First-principles data

According to transition-state theory on HSE06-D3(BJ)//r²SCAN+rVV10, the reaction O-Si(OEt)3* → O-Si(OH)(OEt)2* + CH2=CH2 (alkene elimination; following O-H* + Si(OEt)4 → O-Si(OEt)3* + EtOH; the grafted Si is bonded to one O of the surface) on silanol-terminated SiO2(101) in the α-cristobalite structure, α_OH = 4.9 OH/nm² (single silanols only) (A = 1.63 nm² per surface cell) (remark: not checked against measurements) has a log10 of the rate constant of crossing the barrier in s⁻¹ (100 °C) of -15.6, a log10 of the rate constant of crossing the barrier in s⁻¹ (200 °C) of -9.6, a log10 of the rate constant of crossing the barrier in s⁻¹ (300 °C) of -5.7 and a log10 of the rate constant of crossing the barrier in s⁻¹ (400 °C) of -2.9. At the transition-state theory on HSE06-D3(BJ)//r²SCAN+rVV10 level, the reaction Si2H6(g) → SiH3* + SiH3* (dissociative adsorption; SiH3 goes to the Si adatom and SiH3 to the Si rest atom) at an adatom and the nearest rest atom (bare Si and bare Si) on bare Si(111)-(2×2) surface with adatoms (A = 1.54 nm² per surface cell) (remark: r2SCAN+rVV10 missed its lab check on barriers) shows a log10 of the rate constant of crossing the barrier in s⁻¹ (from the adsorbed state, 800 °C) of 9.2 and a log10 of the rate constant of crossing the barrier in s⁻¹ (from the adsorbed state, 1000 °C) of 9.5. According to transition-state theory on RPBE//r²SCAN+rVV10, the reaction F* + H* → HF(g) (recombinative desorption) at neighbouring atoms of two dimers in one row (Ge-F and Ge-H) on otherwise clean Si(001)-2×1 (2.36 nm² cell) (remark: r2SCAN+rVV10 missed its lab check on barriers; a state with two lone dangling bonds may have a lower, spin-polarized form) has a log10 of the rate constant of crossing the barrier in s⁻¹ (400 °C) of 3.9, a log10 of the rate constant of crossing the barrier in s⁻¹ (600 °C) of 6.0, a log10 of the rate constant of crossing the barrier in s⁻¹ (800 °C) of 7.4 and a log10 of the rate constant of crossing the barrier in s⁻¹ (1000 °C) of 8.3.